Calculated properties

ordered ZnSe0.75Te0.25 (space group Cm, monoclinic), +3% axial strain along [010] at fixed cross-section by PET-OMAD-S (machine-learned potential) -> ΔE vs. the undeformed cell 6.512 meV atom⁻¹, axial stress under uniaxial loading (tensile positive) 2.841 GPa
HfGe2TiO8 (space group Pmm2, orthorhombic), +3% axial strain along [010] at fixed cross-section by PBE+D3(BJ) -> ΔE vs. the undeformed cell 6.109 meV atom⁻¹, axial stress under uniaxial loading (tensile positive) 6.151 GPa
anatase (TiO2), [100]–[001] shear strain: +1.5% by GFN1-xTB (tight binding) -> ΔE vs. the undeformed cell 0.270 meV atom⁻¹, shearing stress 0.603 GPa
SnGe4STe4 (space group R3m), +0.8% biaxial strain in the (0001) plane by rev-vdW-DF2 -> ΔE vs. the undeformed cell 0.874 meV atom⁻¹, mean in-plane stress σ∥ (positive = tensile) 0.682 GPa
ordered Cd0.5Zn0.5S (space group P3m1, trigonal), biaxially strained by -1.2% in the (0001) plane by AM05 -> ΔE vs. the undeformed cell 2.676 meV atom⁻¹, mean in-plane stress σ∥ (positive = tensile) -1.364 GPa
ordered Hf0.75Zr0.25O2 (space group Amm2, orthorhombic), [010]–[100] shear strain: +2.25% by PBE -> ΔE vs. the undeformed cell 2.986 meV atom⁻¹, shearing stress 3.749 GPa
Al2InYO6 (space group R32, rhombohedral), biaxially strained by -2% in the (0001) plane by PET-OMAD-S+D3(BJ) (machine-learned potential) -> ΔE vs. the undeformed cell 12.61 meV atom⁻¹, mean in-plane stress σ∥ (positive = tensile) -10.57 GPa
SnSi2Ge3 (space group Imm2), -3% uniaxial strain along [010], other dimensions held by GFN1-xTB (tight binding) -> ΔE vs. the undeformed cell 9.228 meV atom⁻¹, axial stress under uniaxial loading (tensile positive) -4.135 GPa
Ga6InAs7 (space group R3m, rhombohedral), biaxially strained by -0.8% in the (11-20) plane by PET-MAD-S 1.6+D3(BJ) (machine-learned potential) -> ΔE vs. the undeformed cell 1.224 meV atom⁻¹, mean in-plane stress σ∥ (positive = tensile) -1.097 GPa
AlCo4CuSe8 (space group F-43m, cubic), uniaxial strain ∥ [111]: -1.5% by PBE -> ΔE vs. the undeformed cell 1.617 meV atom⁻¹, axial stress under uniaxial loading (tensile positive) -1.838 GPa
Zn2SSe (space group P3m1), -2.4% biaxial strain in the (0001) plane by Stillinger-Weber (force field) -> ΔE vs. the undeformed cell 11.37 meV atom⁻¹, mean in-plane stress σ∥ (positive = tensile) -3.833 GPa
FeBiSc2O6 (space group R3, rhombohedral), biaxially strained by +4.5% in the (11-20) plane by PET-OMat-S (machine-learned potential) -> ΔE vs. the undeformed cell 30.76 meV atom⁻¹, mean in-plane stress σ∥ (positive = tensile) 8.147 GPa
SnHfS4, 2D form, uniaxially strained by +4.5% along a shortest lattice vector, transverse dimensions unchanged by LDA -> ΔE vs. the undeformed cell 17.25 meV atom⁻¹, σ2D (uniaxial, tensile positive) 3.218 N/m
Ca3PCl3 perovskite, [110]–[001] shear strain: +1.2% by PET-OMAD-S+D3(BJ) (machine-learned potential) -> ΔE vs. the undeformed cell 0.242 meV atom⁻¹, shearing stress 0.267 GPa
In2NAs (space group R3m, rhombohedral), under biaxial strain of -3% in the (0001) plane, other dimensions fixed by PET-OMat-S (machine-learned potential) -> ΔE vs. the undeformed cell 18.91 meV atom⁻¹, mean in-plane stress σ∥ (positive = tensile) -4.827 GPa
ZrHf3CN3 (space group R3m, rhombohedral), uniaxial strain ∥ [0001]: -1% by PET-OMat-S (machine-learned potential) -> ΔE vs. the undeformed cell 1.201 meV atom⁻¹, axial stress under uniaxial loading (tensile positive) -3.185 GPa
α-Si3N4 (space group P31c), -3% biaxial strain in the (0001) plane by PET-MAD-S 1.6 (machine-learned potential) -> ΔE vs. the undeformed cell 28.77 meV atom⁻¹, mean in-plane stress σ∥ (positive = tensile) -15.13 GPa
SbFeSe3 (space group R3, rhombohedral), uniaxial strain ∥ [11-20]: -0.8% by SevenNet-0 (machine-learned potential) -> ΔE vs. the undeformed cell 0.231 meV atom⁻¹, axial stress under uniaxial loading (tensile positive) -0.434 GPa
ordered Mo0.25W0.75 (space group Fm-3m, cubic), biaxially strained by -1% in the (001) plane by PBEsol -> ΔE vs. the undeformed cell 6.536 meV atom⁻¹, mean in-plane stress σ∥ (positive = tensile) -6.170 GPa
TiOCl, 2D form, biaxially strained in plane by +1.2% by MACE-MPA-0 (machine-learned potential) -> ΔE vs. the undeformed cell 2.414 meV atom⁻¹, mean normal membrane stress (tension positive) 1.451 N/m
Ge2Sb2Te5 (space group Cm, monoclinic), uniaxial strain ∥ [001]: +2% by PBE -> ΔE vs. the undeformed cell 1.891 meV atom⁻¹, axial stress under uniaxial loading (tensile positive) 0.909 GPa
NiFeB2 (space group Amm2, orthorhombic), uniaxial strain ∥ [100]: +1.5% by PET-OMat-S (machine-learned potential) -> ΔE vs. the undeformed cell 1.517 meV atom⁻¹, axial stress under uniaxial loading (tensile positive) 4.098 GPa
Ti2ZrPb3O9 (space group Cmm2, orthorhombic), uniaxial strain ∥ [010]: +3.6% by MACE-MPA-0 (machine-learned potential) -> ΔE vs. the undeformed cell 5.297 meV atom⁻¹, axial stress under uniaxial loading (tensile positive) 2.921 GPa
BN (space group P-6m2, hexagonal), under biaxial strain of -2.4% in the (0001) plane, other dimensions fixed by LDA -> ΔE vs. the undeformed cell 37.15 meV atom⁻¹, mean in-plane stress σ∥ (positive = tensile) -30.05 GPa
TlFeO3 (space group R-3c), -1% biaxial strain in the (10-10) plane by MACE-MPA-0 (machine-learned potential) -> ΔE vs. the undeformed cell -0.750 meV atom⁻¹, mean in-plane stress σ∥ (positive = tensile) 1.185 GPa
Rb3Cl2Br (space group P-6m2, hexagonal), +2.4% axial strain along [0001] at fixed cross-section by PBE -> ΔE vs. the undeformed cell 1.803 meV atom⁻¹, axial stress under uniaxial loading (tensile positive) 0.682 GPa
VTaN2 (space group P-6, hexagonal), uniaxial strain ∥ [1-100]: +1.5% by PET-OMAD-S (machine-learned potential) -> ΔE vs. the undeformed cell 2.450 meV atom⁻¹, axial stress under uniaxial loading (tensile positive) 5.175 GPa
ordered Cd0.8Hg0.2Te (space group Imm2, orthorhombic), uniaxial strain ∥ [100]: +1.5% by SevenNet-l3i5 (machine-learned potential) -> ΔE vs. the undeformed cell 0.828 meV atom⁻¹, axial stress under uniaxial loading (tensile positive) 0.482 GPa
wurtzite AlN (space group P63mc), +0.75% biaxial strain in the (0001) plane by MEAM (force field) -> ΔE vs. the undeformed cell 1.274 meV atom⁻¹, mean in-plane stress σ∥ (positive = tensile) 2.569 GPa
IrSr3LiO6 (space group R-3c, rhombohedral), under biaxial strain of +1% in the (0001) plane, other dimensions fixed by CHGNet 0.3.0 (machine-learned potential) -> ΔE vs. the undeformed cell 1.618 meV atom⁻¹, mean in-plane stress σ∥ (positive = tensile) 1.842 GPa
Zn3As2 (space group Ia-3), +1% biaxial strain in the (001) plane by PET-OMat-S (machine-learned potential) -> ΔE vs. the undeformed cell 0.994 meV atom⁻¹, mean in-plane stress σ∥ (positive = tensile) 0.732 GPa
Mo2TiHfC4 (space group C2/m, monoclinic), uniaxial strain ∥ [010]: -3% by PET-MAD-S 1.6 (machine-learned potential) -> ΔE vs. the undeformed cell 11.12 meV atom⁻¹, axial stress under uniaxial loading (tensile positive) -10.92 GPa